Calculated properties

| Formula | System | Theory | Remark | Result |
|---|---|---|---|---|
| amorphous gallium zinc oxide with an atomic Ga:Zn ratio of 1:1 | O atom (neighbours Ga at 1.88 Å (which has 3 O), Ga at 1.92 Å (5 O), Zn at 1.99 Å (4 O); 1.79 Å from the defect) at an O vacancy with one H 4.0 Å away (charge -1; as H on metal; the missing O was bonded to 2 Ga and 2 Zn; the metals nearest to the vacant site are Ga at 1.3 Å, Zn at 1.8 Å, Zn at 2.1 Å, Zn at 3.2 Å and Zn at 3.4 Å) | r2SCAN meta-GGA | such values missed their lab check; a learned potential made the glass; metals trap two of the electrons; the sign means little, as η is near 1 | quadrupole coupling C_Q of ¹⁷O 4.29 MHz; field-gradient asymmetry η 0.92 |
| a Si dangling bond (backed by two N and one O) with P in place of the Si near the interface of Si2N2O on Si(001) | 3.4 Å into the amorphous Si2N2O from interface 2 | TASK | one site in one model; one charge is only metastable; the same calculation in HSE06 missed its lab check | transition level above valence band of Si (+1/0) -0.68 eV; transition level above valence band of Si (0/-1) 2.16 eV |
| otherwise H-covered Si(001)-(2×1) with SB steps (rebonded) | reaction B2H6(g) → BH3* + BH3(g) (dissociative adsorption) at two neighbouring rebonded atoms at a step's foot (bare Si and bare Si), 4.73 nm² slab cell | r²SCAN+rVV10 | not checked against measurements | adsorption energy before reaction (negative if bound) -0.22 eV |
| zinc-blende GaAs | vacancy–Sn complex (V_Ga–Sn_Ga), most stable geometry for each charge state | DD-r²SCAN | - | transition level above valence band (-1/-2) 0.51 eV; pressure coefficient of the transition level's height above the valence band (-1/-2) -5 meV/GPa; pressure coefficient of the transition level's depth below the conduction band (-1/-2) 119 meV/GPa |
| amorphous Ga-Zn oxide (Ga:Zn = 1:2) | Zn atom (bonded to 4 O; 3.62 Å from the defect) at an O vacancy holding one H (charge +1; as H on metal; the missing O was bonded to 2 Ga and 1 Zn; nearest metals Zn at 1.9 Å, Ga at 2.0 Å, Ga at 2.4 Å, Zn at 3.2 Å and Ga at 3.3 Å) | LAK on r²SCAN geometries | such values missed their lab check; a learned potential made the glass; the sign means little, as η is near 1 | quadrupole coupling C_Q of ⁶⁷Zn 14.2 MHz |
| amorphous gallium zinc oxide with an atomic Ga:Zn ratio of 5:1 | O atom (bonded to 2 Ga and 1 Zn; 3.68 Å from the defect) at interstitial H (charge -1; as a hydroxyl; nearest metals Ga at 2.3 Å, Ga at 2.4 Å, Ga at 2.6 Å, Zn at 2.7 Å and Ga at 3.1 Å) | r2SCAN meta-GGA | such values missed their lab check; a learned potential made the glass; metals trap two of the electrons | quadrupole coupling C_Q of ¹⁷O -2.91 MHz; field-gradient asymmetry η 0.76 |
| α-cristobalite SiO2(101) with a single-silanol density of 4.9 nm⁻² | reaction Y-O-H* + SiH3(NiPr2) → Y-O-SiH3* + HNiPr2 (next cycle's ligand exchange; following O-H* + YCp3 → O-Y(C5H5)2* + CpH and then O-Y(C5H5)2* + H2O → O-Y(C5H5)(OH)* + CpH and then O-Y(C5H5)(OH)* + H2O → O-Y(OH)2* + CpH; the grafted Y is bonded to three O and one OH of the surface), periodic cell with a 1.63 nm² cross section | transition-state theory on r²SCAN+rVV10 | this method missed its lab check on barriers; a barrierless path may exist; a surface group had already gained or lost an atom, unlike in the equation; the reference surface relaxed to a lower form; the starting fragment isn't quite the equation's | log10 of the rate constant of crossing the barrier in s⁻¹ (from the adsorbed state, 100 °C) 6.8; log10 of the rate constant of crossing the barrier in s⁻¹ (from the adsorbed state, 200 °C) 8.2; log10 of the rate constant of crossing the barrier in s⁻¹ (from the adsorbed state, 300 °C) 9.0; log10 of the rate constant of crossing the barrier in s⁻¹ (from the adsorbed state, 400 °C) 9.6 |
| wurtzite GaN | Mn–F complex (Mn_Ga–F_N), charge +1, spin 5/2, about Cs symmetry, nucleus: Ga with 4 N at 1.91 to 1.97 Å, 3.2 Å from the atom with the most spin, mean of 2 alike | DD-PBE0 on HSE06 geometries | the isotropic part lacks core polarization | isotropic ⁶⁹Ga hyperfine coupling a 11.3 MHz; axial ⁶⁹Ga hyperfine coupling b (A∥ = a + 2b) 0.77 MHz |
| La:HfO2, monoclinic P21/c, with 12.5% of the cations replaced by La filling adjacent cation planes one by one perpendicular to the polar-phase a axis, and compensating vacancies on 3.12% of the O sites | σ = 0, Hf28La4O62 supercell | HSE06 hybrid DFT | not checked against measurements | mean optical permittivity 4.22 |
| aqueous oxidation of the Si-Si bond of Si(OH)3-Si(OH)3 (a cluster model of silicon) by peracetic acid | reactants plus 3 explicit H2O, etchant conc. 1 M, multistep oxidative route | LC-ωPBE-D3(BJ)/SMD//B3LYP-D4 | this method missed its lab check | Gibbs energy barrier at 25 °C (largest rise from the reactants or any minimum reached first) 97.0 kJ/mol; log10 of the Eyring rate per bond in s⁻¹ (25 °C, 1 mol/L of etchant) -4.2 |
| Ta adatom on V(110) | - | r²SCAN+rVV10 | this method missed its lab check on barriers; the slab's magnetism may be an artefact | hopping diffusion barrier in the easiest direction 0.223 eV |
| cubic CeO2 | Cu incorporated on the Ce sublattice, dopant-favourable growth limit, (Δμ_Cu, Δμ_Ce) = (-0.47, -8.97) eV with respect to the elements | r²SCAN with HSE06 band edges | a lower state may be missing; not checked against measurements | formation energy with Fermi level at valence band top (charge -2) 6.69 eV; formation energy with Fermi level at valence band top (charge -3) 9.69 eV |
| aqueous oxidation of the Si-Sb bond of SiH2(OH)-SbH2 (a cluster model of antimony-doped silicon) by HO2⁻ | reactants plus 3 explicit H2O, etchant conc. 1 M, multistep oxidative route | PBE0-D3(BJ)/SMD//B3LYP-D4 | this method missed its lab check; the change with temperature is unreliable | log10 of the Eyring rate per bond in s⁻¹ (80 °C, 1 mol/L of etchant) 6.5 |
| gas-phase dissociative ionization e⁻ + TeCl(OtBu) → TeCl + OtBu⁺ (rearranged) + 2 e⁻ | - | ωB97M-V//ωB97X-D3(BJ) | not checked against measurements | thermochemical threshold energy at 0 K 8.09 eV |
| (11-20)-oriented 4H-SiC with an otherwise H-saturated surface | reaction CH3Cl(g) → CH3* + Cl* (dissociative adsorption; CH3 goes to the C atom and Cl to the Si atom) at two bonded surface atoms (bare Si and bare C), periodic cell with a 1.07 nm² cross section | r²SCAN+rVV10 | charges from the smooth valence density | total Bader charge of the atoms that came from the gas (at the transition state) -0.32 e; total Bader charge of the atoms that came from the gas (with the products adsorbed) -0.74 e |
| a bilayer of H-WSeTe (Te-W-Se from the bottom) on H-WSeTe (Se-W-Te from the bottom) sliding from AbA BcB to AbA CaC stacking | sites lettered from the bottom, anions in capitals | rev-vdW-DF2 | the same calculation in r2SCAN+rVV10 missed its lab check; sensitive to the choice of valence shells | width of a shear domain wall (Frenkel-Kontorova model) 4.03 nm |